r²SCAN ΔSCF on r²SCAN+rVV10 geometries run on hydroxylated wurtzite ZnO(0001) with a bridging OH density of 5.6 × 10¹⁴ cm⁻², surface Zn atom (bonded to 3 O, and to O of the adsorbate; 1.4 Å below the adsorbate-free surface's top heavy atom; one of 2 alike) beside reacted acetylacetone (enol) (split into C5H7O2 (on Zn) and H (on O)), coverage 0.92 × 10¹⁴ cm⁻² (remark: the slab has an unscreened polarization field; the slab's own field lowers the top's lines by roughly 0.2 eV against the substrate's; other products may be lower) finished: Zn 2p3/2 relative binding energy (substrate line set to zero) = 0.16 eV, Zn 2p3/2 XPS shift due to initial-state effects, measured from the substrate's own peak = 0.07 eV
PBEsol ΔSCF on r²SCAN+rVV10 geometries run on amorphous InGaZnO4 with 6.9 OH per nm², surface Zn atom (bonded to 3 O, and to N of the adsorbate; 1.0 Å below the adsorbate-free surface's top heavy atom) beside intact adsorbed SiMe2(NMe2)2, coverage 0.86 per nm² (remark: its lab check passed, but had no case like this; one small patch, and a learned potential made the glass; the surface is metastable, as it has a lower form; a bond of the surface opens) finished: Zn 2p3/2 relative binding energy (substrate line set to zero) = -0.03 eV